Simulation summary

Formula	Symmetry	System	Functional	Result
Fe2 Ge2 O5	P-3m1	-	vdW-DF	DOS within ~0.2 eV of E_F 0.524 states/eV per atom; degree of spin polarisation around E_F -45.78 %; largest local spin magnetic moment μ_spin 3.763 Bohr magnetons
C1 Ge2 Si2 Ta1	P3m1	-3% biaxial strain in the (0001) plane	PBE	a-axis length 3.432 angstrom; c lattice constant 20.27 angstrom; ρ_calc 6.336 g/cm^3; mean NN distance 2.162 angstrom; shortest C nearest-neighbour distance 1.927 angstrom; longest C bond length in the first coordination shell 2.057 angstrom
Fe2 Mn1 Ni9	P4/mmm	-1.5% biaxial strain in the (110) plane	MEAM (force field)	mean atomic volume 11.1 Å³ per atom
Br4 Cs2 Zn1	Pnma	+1.5% uniaxial strain along [010]	HSE06@PBE	calculated band gap 5.11 eV